Calculated properties

r²SCAN+rVV10 run on FePS3 (space group C2/m) finished: m*e (∥ layers) = 9.4 mₑ, electron density-of-states effective mass = 19 mₑ, conduction-band effective DOS at 300 K = 2.1e+21 cm⁻³, energy difference from the first conduction band to the next with the same spin = 0.13 eV, hole mass = 6.8 mₑ, in-plane effective mass of holes = 4.7 mₑ
r²SCAN+U+rVV10 run on V₆MgO₅F₁₉ (space group P1) finished: m*e (∥ layers) = 9.9 mₑ, electron density-of-states effective mass = 12 mₑ, conduction-band effective DOS at 300 K = 1.1e+21 cm⁻³, energy difference from the first conduction band to the next with the same spin = 0.00 eV, hole mass = 12 mₑ, in-plane effective mass of holes = 7.7 mₑ
r²SCAN+rVV10 run on SrCI (space group C2/m) finished: m*e (∥ layers) = 0.76 mₑ, electron density-of-states effective mass = 1.9 mₑ, conduction-band effective DOS at 300 K = 6.8e+19 cm⁻³, CB1–CB2 separation = 1.50 eV, hole mass = 1.3 mₑ, in-plane effective mass of holes = 1.1 mₑ
r²SCAN+rVV10 run on PdSe₂Cl₂ (space group C2/m) finished: m*e (∥ layers) = 0.87 mₑ, electron density-of-states effective mass = 4.6 mₑ, conduction-band effective DOS at 300 K = 2.5e+20 cm⁻³, CB1–CB2 separation = 0.42 eV, hole mass = 0.37 mₑ, in-plane effective mass of holes = 0.26 mₑ
r²SCAN+rVV10 run on In₂Pb₃Cl₈ (space group C2/m) finished: m*e (∥ layers) = 0.57 mₑ, electron density-of-states effective mass = 0.54 mₑ, conduction-band effective DOS at 300 K = 1e+19 cm⁻³, CB1–CB2 separation = 0.34 eV, hole mass = 0.81 mₑ, in-plane effective mass of holes = 0.97 mₑ
r²SCAN+U+rVV10 run on NaNiCl4 (space group P-1) finished: m*e (∥ layers) = 2.6 mₑ, electron density-of-states effective mass = 4.8 mₑ, conduction-band effective DOS at 300 K = 2.6e+20 cm⁻³, energy difference from the first conduction band to the next with the same spin = 1.76 eV, hole mass = 2.6 mₑ, in-plane effective mass of holes = 3.8 mₑ
r²SCAN+rVV10 run on BiSrBSe₄ (space group C2/m) finished: m*e (∥ layers) = 0.38 mₑ, electron density-of-states effective mass = 2.7 mₑ, conduction-band effective DOS at 300 K = 1.1e+20 cm⁻³, CB1–CB2 separation = 0.01 eV, hole mass = 0.54 mₑ, in-plane effective mass of holes = 0.40 mₑ
r²SCAN+rVV10 run on Nb(S2)(P2S6) (space group Cmce) finished: m*e (∥ layers) = 2.8 mₑ, electron density-of-states effective mass = 2.7 mₑ, conduction-band effective DOS at 300 K = 1.1e+20 cm⁻³, CB1–CB2 separation = 0.02 eV, hole mass = 19 mₑ, in-plane effective mass of holes = 14 mₑ
r²SCAN+rVV10 run on AgHg₂O₅N (space group Pnma) finished: m*e (∥ layers) = 0.46 mₑ, electron density-of-states effective mass = 0.77 mₑ, conduction-band effective DOS at 300 K = 1.7e+19 cm⁻³, CB1–CB2 separation = 0.71 eV, hole mass = 3.2 mₑ, in-plane effective mass of holes = 2.5 mₑ
r²SCAN+rVV10 run on In₂BF₅ (space group Cm) finished: m*e (∥ layers) = 0.099 mₑ, electron density-of-states effective mass = 1.1 mₑ, conduction-band effective DOS at 300 K = 3e+19 cm⁻³, CB1–CB2 separation = 0.91 eV, hole mass = 0.21 mₑ, in-plane effective mass of holes = 0.14 mₑ
r²SCAN+rVV10 run on molybdenum(VI) oxide (MoO₃) (space group Pc) finished: m*e (∥ layers) = 0.75 mₑ, electron density-of-states effective mass = 2.3 mₑ, conduction-band effective DOS at 300 K = 8.6e+19 cm⁻³, CB1–CB2 separation = 0.63 eV, hole mass = 2.8 mₑ, in-plane effective mass of holes = 1.8 mₑ
r²SCAN+rVV10 run on HgCa₂Br₆ (space group C2/m) finished: m*e (∥ layers) = 0.46 mₑ, electron density-of-states effective mass = 0.45 mₑ, conduction-band effective DOS at 300 K = 7.6e+18 cm⁻³, CB1–CB2 separation = 2.67 eV, hole mass = 1.6 mₑ, in-plane effective mass of holes = 1.8 mₑ
r²SCAN+rVV10 run on NaClF₆ (space group C2/m) finished: m*e (∥ layers) = 2.7 mₑ, electron density-of-states effective mass = 5.8 mₑ, conduction-band effective DOS at 300 K = 3.5e+20 cm⁻³, CB1–CB2 separation = 0.20 eV, hole mass = 2.7 mₑ, in-plane effective mass of holes = 2.9 mₑ
r²SCAN+rVV10 run on C₇H₆CuN₄ (space group Cmcm) finished: m*e (∥ layers) = 36 mₑ, electron density-of-states effective mass = 21 mₑ, conduction-band effective DOS at 300 K = 2.3e+21 cm⁻³, energy difference from the first conduction band to the next with the same spin = 2.06 eV, hole mass = 7.8 mₑ, in-plane effective mass of holes = 5.2 mₑ
r²SCAN+U+rVV10 run on CrMg₂I₆ (space group C2/m) finished: m*e (∥ layers) = 1.5 mₑ, electron density-of-states effective mass = 6.1 mₑ, conduction-band effective DOS at 300 K = 3.8e+20 cm⁻³, energy difference from the first conduction band to the next with the same spin = 2.07 eV, hole mass = 2.3 mₑ, in-plane effective mass of holes = 1.6 mₑ
r²SCAN+U+rVV10 run on Co₂PbCl₆ (space group C2/m) finished: m*e (∥ layers) = 9.5 mₑ, electron density-of-states effective mass = 11 mₑ, conduction-band effective DOS at 300 K = 9.6e+20 cm⁻³, energy difference from the first conduction band to the next with the same spin = 0.00 eV, hole mass = 5.1 mₑ, in-plane effective mass of holes = 5.5 mₑ
r²SCAN+rVV10 run on PtSe₂Cl₂ (space group C2/m) finished: m*e (∥ layers) = 0.93 mₑ, electron density-of-states effective mass = 4.3 mₑ, conduction-band effective DOS at 300 K = 2.2e+20 cm⁻³, CB1–CB2 separation = 0.43 eV, hole mass = 0.74 mₑ, in-plane effective mass of holes = 0.52 mₑ
r²SCAN+rVV10 run on PuSe₂Br₂ (space group P-1) finished: m*e (∥ layers) = 36 mₑ, electron density-of-states effective mass = 16 mₑ, conduction-band effective DOS at 300 K = 1.7e+21 cm⁻³, energy difference from the first conduction band to the next with the same spin = 0.01 eV, in-plane effective mass of holes = 49 mₑ, density of states effective mass of holes = 14 mₑ
r²SCAN+rVV10 run on SrMo₂O₁₁Se₂ (space group P-1) finished: m*e (∥ layers) = 4.9 mₑ, electron density-of-states effective mass = 7.8 mₑ, conduction-band effective DOS at 300 K = 5.5e+20 cm⁻³, CB1–CB2 separation = 0.09 eV, hole mass = 3.5 mₑ, in-plane effective mass of holes = 3.8 mₑ
r²SCAN+rVV10 run on SnHfS₄ (space group C2/m) finished: m*e (∥ layers) = 0.31 mₑ, electron density-of-states effective mass = 0.96 mₑ, conduction-band effective DOS at 300 K = 2.3e+19 cm⁻³, CB1–CB2 separation = 2.00 eV, hole mass = 0.87 mₑ, in-plane effective mass of holes = 2.9 mₑ
r²SCAN+U+rVV10 run on FeH₂Cl₂ (space group Cccm) finished: m*e (∥ layers) = 31 mₑ, electron density-of-states effective mass = 18 mₑ, conduction-band effective DOS at 300 K = 1.9e+21 cm⁻³, energy difference from the first conduction band to the next with the same spin = 0.00 eV, hole mass = 5.1 mₑ, in-plane effective mass of holes = 5.0 mₑ
r²SCAN+U+rVV10 run on CoCuTl₂O₄ (space group Fddd) finished: m*e (∥ layers) = 0.96 mₑ, electron density-of-states effective mass = 1.9 mₑ, conduction-band effective DOS at 300 K = 6.8e+19 cm⁻³, energy difference from the first conduction band to the next with the same spin = 0.07 eV, hole mass = 1.3 mₑ, in-plane effective mass of holes = 2.6 mₑ
r²SCAN+rVV10 run on LiAuCl4 (space group C2/c) finished: m*e (∥ layers) = 1.3 mₑ, electron density-of-states effective mass = 1.3 mₑ, conduction-band effective DOS at 300 K = 3.8e+19 cm⁻³, CB1–CB2 separation = 0.42 eV, hole mass = 2.0 mₑ, in-plane effective mass of holes = 1.5 mₑ
r²SCAN+rVV10 run on TiHfN₂Br₂ (space group Pmm2) finished: m*e (∥ layers) = 0.36 mₑ, electron density-of-states effective mass = 1.5 mₑ, conduction-band effective DOS at 300 K = 4.4e+19 cm⁻³, CB1–CB2 separation = 1.02 eV, hole mass = 0.52 mₑ, in-plane effective mass of holes = 0.35 mₑ
r²SCAN+rVV10 run on CaO₂Cl₂ (space group C2/m) finished: m*e (∥ layers) = 24 mₑ, electron density-of-states effective mass = 19 mₑ, conduction-band effective DOS at 300 K = 2.2e+21 cm⁻³, energy difference from the first conduction band to the next with the same spin = 0.00 eV, hole mass = 48 mₑ, in-plane effective mass of holes = 32 mₑ
r²SCAN+rVV10 run on BaN₂H₁₄B₂ (space group Pnc2) finished: m*e (∥ layers) = 0.64 mₑ, electron density-of-states effective mass = 0.63 mₑ, conduction-band effective DOS at 300 K = 1.3e+19 cm⁻³, CB1–CB2 separation = 0.37 eV, hole mass = 2.4 mₑ, in-plane effective mass of holes = 3.3 mₑ
r²SCAN+U+rVV10 run on NiHCl₄ (space group P-1) finished: m*e (∥ layers) = 10 mₑ, electron density-of-states effective mass = 10 mₑ, conduction-band effective DOS at 300 K = 8.3e+20 cm⁻³, energy difference from the first conduction band to the next with the same spin = 0.00 eV, hole mass = 4.9 mₑ, in-plane effective mass of holes = 4.0 mₑ
r²SCAN+rVV10 run on β′-arsenic tritelluride finished: m*e (∥ layers) = 0.093 mₑ, electron density-of-states effective mass = 0.33 mₑ, conduction-band effective DOS at 300 K = 4.7e+18 cm⁻³, CB1–CB2 separation = 0.04 eV, hole mass = 0.30 mₑ, in-plane effective mass of holes = 0.32 mₑ [observed: As2Te3 (monoclinic, P21/c): hole mass 0.5 m_e (density-of-states)]
r²SCAN+U+rVV10 run on CrHgCl₂ (space group C2/m) finished: m*e (∥ layers) = 12 mₑ, electron density-of-states effective mass = 11 mₑ, conduction-band effective DOS at 300 K = 9.7e+20 cm⁻³, energy difference from the first conduction band to the next with the same spin = 0.00 eV, hole mass = 1.0 mₑ, in-plane effective mass of holes = 0.71 mₑ
r²SCAN+rVV10 run on In2UI4Cl2 (space group C2/m) finished: m*e (∥ layers) = 5.3 mₑ, electron density-of-states effective mass = 3.1 mₑ, conduction-band effective DOS at 300 K = 1.3e+20 cm⁻³, energy difference from the first conduction band to the next with the same spin = 0.04 eV, opposite-spin CB edge relative to the overall CB minimum = 0.86 eV, hole mass = 8.0 mₑ
r²SCAN+rVV10 run on C2H12ClNNa2O8P2 (space group P21/m) finished: m*e (∥ layers) = 0.69 mₑ, electron density-of-states effective mass = 0.72 mₑ, conduction-band effective DOS at 300 K = 1.5e+19 cm⁻³, CB1–CB2 separation = 0.78 eV, hole mass = 21 mₑ, in-plane effective mass of holes = 16 mₑ
r²SCAN+rVV10 run on IrUS₄ (space group P2/m) finished: m*e (∥ layers) = 7.5 mₑ, electron density-of-states effective mass = 14 mₑ, conduction-band effective DOS at 300 K = 1.3e+21 cm⁻³, energy difference from the first conduction band to the next with the same spin = 0.06 eV, hole mass = 24 mₑ, in-plane effective mass of holes = 17 mₑ